Simulation summary

| compound | symmetry | functional | remark | enthalpy of formation [eV atom⁻¹] |
|---|---|---|---|---|
| Co3Mo3Ge2Si | P-6 | r2SCAN meta-GGA | doubtful: it includes the strain energy of another functional's geometry | -0.13 |
| VTaS5 | Pm | r2SCAN meta-GGA | doubtful: it includes the strain energy of another functional's geometry | -0.60 |